Computed values

At the PET-OMAD-S (machine-learned potential) level, the (100) SiGe surface (space group Pmma) (H-capped slab of thickness 5.9 Å) shows a surface energy relative to the bulk and H2 molecules of 0.219 J/m².
According to GGA-PBEsol, the (110) SnGe surface (space group F-43m) (H-capped slab of thickness 6.5 Å) has a surface energy relative to the bulk and H2 molecules of 0.429 J/m².
According to WC, the (110) surface of 3C-SiC (space group F-43m) (6.2 Å film, hydrogen-capped) (remark: doubtful: it includes the strain energy of another functional's geometry) has a surface energy relative to the bulk and H2 molecules of -0.087 J/m².
At the GGA-PBE level, the (10-10) lonsdaleite Si surface (H-capped slab of thickness 6.6 Å) shows a surface energy relative to the bulk and H2 molecules of 0.099 J/m².
According to GGA-PBE, the (11-20) surface of hexagonal-diamond Ge (space group P63/mmc) (10.0 Å film, hydrogen-capped) (remark: doubtful: it includes the strain energy of another functional's geometry) has a surface energy relative to the bulk and H2 molecules of 0.241 J/m².
At the PET-OMAD-S (machine-learned potential) level, the (100) SnSi2Ge3 surface (space group I-4m2) (H-capped slab of thickness 6.1 Å) shows a surface energy relative to the bulk and H2 molecules of 0.259 J/m².
According to GGA-PBEsol, the (010) SnSi2 surface (space group Imm2) (H-capped slab of thickness 18.4 Å) has a surface energy relative to the bulk and H2 molecules of 0.323 J/m².